Calculated properties

tin tetrafluoride (space group P2_1/c, no. 14) was studied in r²SCAN + spin-orbit coupling, where its SOC-induced valence-band spin splitting equals 0.00 meV, its valence-band spin-splitting coefficient α equals 0.00 eV Å, its spin-orbit-induced spin splitting in the conduction band equals 0.00 meV and its linear spin-splitting coefficient of the conduction band equals 0.00 eV Å.
Ge2As2Se5 (space group P-3m1, no. 164) was studied in r²SCAN + spin-orbit coupling, where its SOC-induced valence-band spin splitting equals 0.00 meV, its valence-band spin-splitting coefficient α equals 0.00 eV Å, its spin-orbit-induced spin splitting in the conduction band equals 0.00 meV and its linear spin-splitting coefficient of the conduction band equals 0.00 eV Å.
C11H16N2O4S (space group P2_1, no. 4) was studied in r²SCAN + spin-orbit coupling, where its SOC-induced valence-band spin splitting equals 0.00 meV and its spin-orbit-induced spin splitting in the conduction band equals 0.00 meV.
α-calcium diphosphate was studied in r²SCAN + spin-orbit coupling, where its SOC-induced valence-band spin splitting equals 0.00 meV, its valence-band spin-splitting coefficient α equals 0.00 eV Å, its spin-orbit-induced spin splitting in the conduction band equals 0.00 meV and its linear spin-splitting coefficient of the conduction band equals 0.00 eV Å.
PbHgS2 (space group R-3m, no. 166) was studied in r²SCAN + spin-orbit coupling, where its SOC-induced valence-band spin splitting equals 0.00 meV, its valence-band spin-splitting coefficient α equals 0.00 eV Å, its spin-orbit-induced spin splitting in the conduction band equals 0.00 meV and its linear spin-splitting coefficient of the conduction band equals 0.00 eV Å.
Within r²SCAN + spin-orbit coupling, CsBiTeO6 (space group P312, no. 149) is found to have a SOC-induced valence-band spin splitting of 0.00 meV and a spin-orbit-induced spin splitting in the conduction band of 0.00 meV.
Within r²SCAN + spin-orbit coupling, Rb2CaZn2O4 (space group C2/m, no. 12) is found to have a SOC-induced valence-band spin splitting of 0.00 meV, a valence-band spin-splitting coefficient α of 0.00 eV Å, a spin-orbit-induced spin splitting in the conduction band of 0.00 meV and a linear spin-splitting coefficient of the conduction band of 0.00 eV Å.
Within r²SCAN + spin-orbit coupling, C4H6CaN6O8P2 (space group P2_1/c, no. 14) is found to have a SOC-induced valence-band spin splitting of 0.00 meV, a valence-band spin-splitting coefficient α of 0.00 eV Å, a spin-orbit-induced spin splitting in the conduction band of 0.00 meV and a linear spin-splitting coefficient of the conduction band of 0.00 eV Å.
Within r²SCAN + spin-orbit coupling, K3Cd2SbO6 (space group C2/m) is found to have a SOC-induced valence-band spin splitting of 0.00 meV, a valence-band spin-splitting coefficient α of 0.00 eV Å, a spin-orbit-induced spin splitting in the conduction band of 0.00 meV and a linear spin-splitting coefficient of the conduction band of 0.00 eV Å.
Within r²SCAN + spin-orbit coupling, Ba3Hf2O7 (space group I4/mmm, no. 139) is found to have a SOC-induced valence-band spin splitting of 0.00 meV, a valence-band spin-splitting coefficient α of 0.00 eV Å, a spin-orbit-induced spin splitting in the conduction band of 0.00 meV and a linear spin-splitting coefficient of the conduction band of 0.00 eV Å.
C10H16F6N10O2Si (space group P-1, no. 2) was studied in r²SCAN + spin-orbit coupling, where its SOC-induced valence-band spin splitting equals 0.00 meV, its valence-band spin-splitting coefficient α equals 0.00 eV Å, its spin-orbit-induced spin splitting in the conduction band equals 0.00 meV and its linear spin-splitting coefficient of the conduction band equals 0.00 eV Å.
Within r²SCAN + spin-orbit coupling, CdSb6S8I4 (space group P-1, no. 2) is found to have a SOC-induced valence-band spin splitting of 0.00 meV, a valence-band spin-splitting coefficient α of 0.00 eV Å, a spin-orbit-induced spin splitting in the conduction band of 0.00 meV and a linear spin-splitting coefficient of the conduction band of 0.00 eV Å.
Within r²SCAN + spin-orbit coupling, C24H19NO5S (space group P1, no. 1) is found to have a SOC-induced valence-band spin splitting of 0.00 meV and a spin-orbit-induced spin splitting in the conduction band of 0.00 meV.
Within r²SCAN + spin-orbit coupling, Na6O(PO4)Cl (space group F-43m, no. 216) is found to have a SOC-induced valence-band spin splitting of 0.00 meV and a spin-orbit-induced spin splitting in the conduction band of 0.00 meV.
Within r²SCAN + spin-orbit coupling, TlYMgCl6 (space group P-31c, no. 163) is found to have a SOC-induced valence-band spin splitting of 0.00 meV, a valence-band spin-splitting coefficient α of 0.00 eV Å, a spin-orbit-induced spin splitting in the conduction band of 0.00 meV and a linear spin-splitting coefficient of the conduction band of 0.00 eV Å.
Within r²SCAN + spin-orbit coupling, Ba4PtTi2O10 (space group Cmce, no. 64) is found to have a SOC-induced valence-band spin splitting of 0.00 meV, a valence-band spin-splitting coefficient α of 0.00 eV Å, a spin-orbit-induced spin splitting in the conduction band of 0.00 meV and a linear spin-splitting coefficient of the conduction band of 0.00 eV Å.